formula, case, method, remark, result
Cl-terminated Si(001)-(2×1) except at the reaction site, "reaction InCl3(g) → InCl2* + Cl* (dissociative adsorption) at the two atoms of one dimer (bare Si and bare Si), 2.36 nm² supercell", r2SCAN+rVV10, -, ΔZPE of reaction (separated reactants → product) 0.05 eV
H-terminated AlN(0001) apart from the reaction site, "reaction GaCl3(g) + NH2* → NH(GaCl2)* + HCl(g) (exchange with a surface group; the two bonds swap partners) at a surface Al atom, 3/4 ML H, with an H-terminated Al neighbour, 1.00 nm² supercell", r2SCAN+rVV10, the surface rearranged as it relaxed, change in zero-point energy from the separated reactants to the separated products -0.15 eV